Simulation summary

Task: estimate the DD-RSH-CAM result for CdI2-type VI$_{2}$ (uniaxial [1$\bar{1}$00] strain of +3%, laterally clamped).
Answer: largest on-site spin moment 2.860 μ_B

Q: What does PBEsol give for F6 Li2 Mo1 Na1 [R$\bar{3}$] (uniaxial [0001] strain of +3%, laterally clamped)?
A: The largest on-site spin moment is 1.929 μ_B, the energy difference ΔE with respect to the unstrained lattice is 3.431 meV per atom and the σ (uniaxial, tension positive) is 3.015 GPa.